crystal & space group & theory & result \\
\hline
Ru₂CaSiAs & P4/mmm & r²SCAN+rVV10 & volume 17.3 Å³ per atom \\
BaAlO₄B & P2₁2₁2₁ & r2SCAN & electronic permittivity by r2SCAN 2.72 \\
Na₅BO₄ & Pmmn & PBE & volume 12.5 Å³ per atom \\
TiLa₂O₂N₂ & I4/mmm & r²SCANh & computed band gap 1.32 eV \\